compound; symmetry; case; method; remark; result
cubic ordered Nb0.5Ta0.5Mo; Fm-3m, No. 225; constrained to the NbWMo2 lattice; PBEsol; -; "mean distance to the nearest neighbour 2.740 Å; mean distance from the Ta site to its 8 nearest neighbours 2.740 Å"
monoclinic ordered In0.4Ga0.6N; C2, No. 5; -; PBEsol; -; formation energy -0.4 eV/atom
tetragonal ordered Ba0.5Sr0.5Bi3; P4/mmm, No. 123; -; PBE; without LO-TO splitting; highest zone-center phonon 110 cm-1
ZrTa3Si4; Cmc21; -; PBEsol; -; calculated band gap 0.0 eV
alpha-MoSi2; I4/mmm; +2.4% uniaxial strain along [001]; PBEsol; -; calculated band gap 0.0 eV
tetragonal FeCo3; P4/mmm, No. 123; -; PW91; -; "density of states within about 0.2 eV of the Fermi level 1.069 states/eV per atom; mean Fermi velocity 3.095 10⁵ m/s; spin polarisation near the Fermi level -66.89 %; largest spin moment on one atom 2.604 μB"
monoclinic Mg2TiFe3O8; C2/c, No. 15; -; PBE+U; -; calculated gap between filled and empty bands at the mesh's k-points, which can be wider than the band gap (0 if under 0.1 eV) 1.64 eV
monoclinic Ge2Sc2STe4; Cm, No. 8; -; PW91; doubtful: it includes the strain energy of another functional's geometry; formation energy -0.8 eV/atom